- a shorted capacitor of tetragonal (P4mm) KNbO3 (001) between Ir(001) electrodes, 17 cation planes thick, ending in KO, fcc Ir strained to fit the film, abrupt single-domain model: r2SCAN+rVV10 (remark: not checked against measurements; carriers spilled into the film in r2SCAN+rVV10, so barriers and fields reflect a pinned band edge, not the interface) normal component of the zero-field polarisation for the structure at the film's mid-thickness 32.3 μC/cm2, electric displacement field at the center of the film 31.5 μC/cm2
- Ni4Au2Si7 (C2/m), r2SCAN structure, axes b < c < a: LAK + Boltzmann transport with a constant mean free path (remark: the same calculation in r2SCAN missed its lab check; so anisotropic that a polycrystal's value can lie far from the mean) direction-averaged ordinary low-field Hall coefficient RH at 295 K (negative for electrons) 8.66 ×10⁻¹⁰ m³/C
- gas-phase electron-impact dissociative ionization WCl5(AsH3) + e⁻ → Cl⁺ + WCl4(AsH3) + 2e⁻: ωB97M-V//ωB97X-D3(BJ) (remark: not checked against measurements) 0 K thermochemical threshold energy 15.49 eV
- gaseous SiH3Br⁺, doublet, cation of: bromosilane: ωB97X-D3(BJ) largest ∠H–Si–H 119 degrees
- Mo(CO)6 adsorbed on Mo(321): r2SCAN+rVV10//rev-vdW-DF2 (remark: the same calculation in rev-vdW-DF2 missed its lab check; some starts fell apart, so it may be short-lived) ΔE_ads (negative for stable adsorption) -5.97 eV, formation energy ΔEf with respect to solid molybdenum and gaseous CH4, H2O and H2 7.20 eV
- monoclinic hafnia, La–vacancy defect pair (La_Hf–V_O), charge +2, spin 1/2, on the O site with 3 Hf at a mean 2.08 Å, about C1 symmetry, nucleus: Hf with 7 O at 2.04 to 2.21 Å, 2.19 Å from the atom with the most spin: DD-PBE0 on HSE06 geometries (remark: the isotropic part lacks core polarization) isotropic hyperfine coupling constant of ¹⁷⁷Hf -13.8 MHz, ¹⁷⁷Hf anisotropic hyperfine parameter b (A∥ = a + 2b) -0.69 MHz
- elementary step W(C2H5)F4* + * → WF4* + C2H5* on W(110): harmonic transition-state theory on optB88-vdW//rev-vdW-DF2 (remark: the same calculation in rev-vdW-DF2 missed its lab check on barriers) decadic logarithm of the forward rate coefficient in s⁻¹ at 200 °C 9.5, decadic logarithm of the forward rate coefficient in s⁻¹ at 300 °C 10.0, decadic logarithm of the forward rate coefficient in s⁻¹ at 400 °C 10.4, base-10 logarithm of the per-site reverse rate constant in s⁻¹ at 300 °C and unit coverages 4.2
- gas-phase DI channel e⁻ + TiCl2(OH) → 2e⁻ + TiCl(OH)⁺ + Cl: r2SCAN-D4//ωB97X-D3(BJ) (remark: not checked against measurements) 0 K thermochemical threshold energy 12.20 eV